According to PBEsol+DMFT, β-Cr₂N has a largest screened d-shell local moment in the paramagnetic phase of 0.465 Bohr magnetons, a max. d-shell μ_inst of 2.061 Bohr magnetons and an effective mass enhancement of 1.543.
At the PBEsol+DMFT level, the (010) monoclinic SrRhBi surface (space group P2₁/m, #11) (film 4.5 angstroms in thickness) shows a largest screened d-shell local moment in the paramagnetic phase of 0.109 Bohr magnetons, a max. d-shell μ_inst of 1.071 Bohr magnetons and an effective mass enhancement of 1.101.
According to PBEsol+DMFT, tetragonal YFe₂Ga₂C (space group P4/mmm, #123) has a largest screened d-shell local moment in the paramagnetic phase of 0.458 Bohr magnetons and a max. d-shell μ_inst of 1.789 Bohr magnetons.
At the PBEsol+DMFT level, Ti substituting for Zr (next to 4 Hf and 8 Zr) in MgHfZr6 (space group P4/mmm) (1 in 24) shows a largest screened d-shell local moment in the paramagnetic phase of 0.217 Bohr magnetons and a max. d-shell μ_inst of 1.640 Bohr magnetons.
According to PBEsol+DMFT, a V_Co⁰ center in cubic NbFeCo₄ (space group F-43m, #216) (cell size N_atoms = 24) has a largest screened d-shell local moment in the paramagnetic phase of 2.420 Bohr magnetons and a max. d-shell μ_inst of 2.680 Bohr magnetons.
At the PBEsol+DMFT level, V6WO12 (space group R-3) shows a largest screened d-shell local moment in the paramagnetic phase of 1.941 Bohr magnetons and a max. d-shell μ_inst of 2.151 Bohr magnetons.
At the PBEsol+DMFT level, MnZnTi2O6 (space group R3) shows a largest screened d-shell local moment in the paramagnetic phase of 4.778 Bohr magnetons and a max. d-shell μ_inst of 4.801 Bohr magnetons.
At the PBEsol+DMFT level, the (110) tetragonal CrZn₄ surface (space group I4/m, #87) (film 4.2 angstroms in thickness) shows a largest screened d-shell local moment in the paramagnetic phase of 3.553 Bohr magnetons and a max. d-shell μ_inst of 3.730 Bohr magnetons.
At the PBEsol+DMFT level, P substituting for V (site 1 of 3) in Ba2V3O9 (space group P21) (1 in 6) shows a largest screened d-shell local moment in the paramagnetic phase of 1.004 Bohr magnetons and a max. d-shell μ_inst of 1.578 Bohr magnetons.
At the PBEsol+DMFT level, tetragonal BaCoGe (space group P4/nmm, #129) shows a largest screened d-shell local moment in the paramagnetic phase of 0.149 Bohr magnetons, a max. d-shell μ_inst of 1.403 Bohr magnetons and an effective mass enhancement of 1.159.
At the PBEsol+DMFT level, the (10-10) surface of FeNi2 (space group P-62m) (11.7 Å film) shows a largest screened d-shell local moment in the paramagnetic phase of 2.643 Bohr magnetons and a max. d-shell μ_inst of 2.818 Bohr magnetons.
At the PBEsol+DMFT level, a neutral H interstitial in VCo8 (space group I4/mmm) (27-atom cell) shows a largest screened d-shell local moment in the paramagnetic phase of 0.576 Bohr magnetons and a max. d-shell μ_inst of 1.887 Bohr magnetons.
At the PBEsol+DMFT level, a film, in (111) orientation, of K₂VBr₆ (about 12 Å thick, orientation given in the ordered crystal's axes, with silver in place of the outermost potassium) shows a largest screened d-shell local moment in the paramagnetic phase of 1.144 Bohr magnetons, a max. d-shell μ_inst of 1.813 Bohr magnetons and an effective mass enhancement of 2.559.
According to PBEsol+DMFT, a Hg_Al center (next to 8 Cu and 4 Mn) in tetragonal MnCu₄ZnAl₂ (space group P4/mmm, #123) (1 in every 8 substituted) has a largest screened d-shell local moment in the paramagnetic phase of 3.187 Bohr magnetons and a max. d-shell μ_inst of 3.387 Bohr magnetons.
According to PBEsol+DMFT, a Ti_La center in orthorhombic SrLaNiO₄ (space group Cmcm, #63) (1 in every 4 substituted) has a largest screened d-shell local moment in the paramagnetic phase of 1.696 Bohr magnetons and a max. d-shell μ_inst of 1.800 Bohr magnetons.
At the PBEsol+DMFT level, tetragonal Y₂Co₂Ga (space group P4/mbm, #127) shows a largest screened d-shell local moment in the paramagnetic phase of 0.371 Bohr magnetons and a max. d-shell μ_inst of 1.464 Bohr magnetons.
According to PBEsol+DMFT, rhombohedral ScMnNi₃Cu₃ (space group R3, #146) has a largest screened d-shell local moment in the paramagnetic phase of 3.637 Bohr magnetons and a max. d-shell μ_inst of 3.769 Bohr magnetons.
At the PBEsol+DMFT level, the (110) thortveitite-type Co₂As₂O₇ surface (film 5.0 angstroms in thickness) shows a largest screened d-shell local moment in the paramagnetic phase of 2.927 Bohr magnetons and a max. d-shell μ_inst of 2.942 Bohr magnetons.
According to PBEsol+DMFT, trigonal Zr₂TiCN₂ (space group P3m1, #156) has a largest screened d-shell local moment in the paramagnetic phase of 0.064 Bohr magnetons and a max. d-shell μ_inst of 1.443 Bohr magnetons.
At the PBEsol+DMFT level, rhombohedral Mn₂Cr₃FeO₈ (space group R-3m, #166) shows a largest screened d-shell local moment in the paramagnetic phase of 4.795 Bohr magnetons and a max. d-shell μ_inst of 4.816 Bohr magnetons.
At the PBEsol+DMFT level, a Fe_Ga⁰ center in tetragonal Cr₂FeGaN (space group P4/mmm, #123) (cell size N_atoms = 30) shows a largest screened d-shell local moment in the paramagnetic phase of 2.539 Bohr magnetons and a max. d-shell μ_inst of 2.796 Bohr magnetons.
At the PBEsol+DMFT level, D019 Fe₃Ga (space group P6₃/mmc, #194) shows a largest screened d-shell local moment in the paramagnetic phase of 1.466 Bohr magnetons and a max. d-shell μ_inst of 2.183 Bohr magnetons.
At the PBEsol+DMFT level, Ti2NbVO8 (space group Imm2) shows a largest screened d-shell local moment in the paramagnetic phase of 1.921 Bohr magnetons and a max. d-shell μ_inst of 2.161 Bohr magnetons.
According to PBEsol+DMFT, MgCrP2O7 (space group C2) has a largest screened d-shell local moment in the paramagnetic phase of 3.928 Bohr magnetons and a max. d-shell μ_inst of 3.966 Bohr magnetons.
At the PBEsol+DMFT level, a Hf_Zr center (14-fold site) in hexagonal Zr₆TiBi₂ (space group P-62m, #189) (5.56% Hf substitution) shows a largest screened d-shell local moment in the paramagnetic phase of 0.109 Bohr magnetons and a max. d-shell μ_inst of 1.645 Bohr magnetons.
According to PBEsol+DMFT, the (100) monoclinic Fe₂Pd₈Sb surface (space group C2/m, #12) (film 6.7 angstroms in thickness) has a largest screened d-shell local moment in the paramagnetic phase of 3.108 Bohr magnetons and a max. d-shell μ_inst of 3.183 Bohr magnetons.
At the PBEsol+DMFT level, VTaO4 (space group I-4m2) shows a largest screened d-shell local moment in the paramagnetic phase of 1.943 Bohr magnetons and a max. d-shell μ_inst of 2.156 Bohr magnetons.
At the PBEsol+DMFT level, the (110) surface of HfPdZn2 (space group F-43m) (4.4 Å film) shows a largest screened d-shell local moment in the paramagnetic phase of 0.012 Bohr magnetons, a max. d-shell μ_inst of 0.735 Bohr magnetons and an effective mass enhancement of 1.005.
According to PBEsol+DMFT, trigonal Fe₄Ir₇Ni (space group P-3m1, #164) has a largest screened d-shell local moment in the paramagnetic phase of 1.946 Bohr magnetons and a max. d-shell μ_inst of 2.484 Bohr magnetons.
According to PBEsol+DMFT, the (100) orthorhombic CuCN₂ surface (space group Cmcm, #63) (film 4.5 angstroms in thickness) has a largest screened d-shell local moment in the paramagnetic phase of 0.013 Bohr magnetons, a max. d-shell μ_inst of 0.420 Bohr magnetons and an effective mass enhancement of 1.004.
At the PBEsol+DMFT level, a V_Sc⁰ center (site 1 of 2) in orthorhombic Sc₃Mn₂PdGe₃ (space group Amm2, #38) (cell size N_atoms = 36) (remark: not the ground state) shows a largest screened d-shell local moment in the paramagnetic phase of 2.800 Bohr magnetons and a max. d-shell μ_inst of 3.149 Bohr magnetons.
At the PBEsol+DMFT level, TaNiSi (space group P-62m) shows a largest screened d-shell local moment in the paramagnetic phase of 0.054 Bohr magnetons and a max. d-shell μ_inst of 1.017 Bohr magnetons.